{"compound": "monoclinic ZrO2", "space_group": "P21/c", "system": "Pd on Zr's site, charge +1, spin 1/2, about C1 symmetry, nucleus: Zr with 7 O at 2.04 to 2.30 Å, 4.78 Å from the atom with the most spin", "method": "PBEsol on HSE06 geometries", "remark": "hardly checked against measurements for such a metal; a lower, rearranged state exists; the isotropic part lacks core polarization", "Zr-91 spin-dipolar hyperfine constant A_dip (A∥ = A_iso + 2A_dip) [MHz]": -0.66}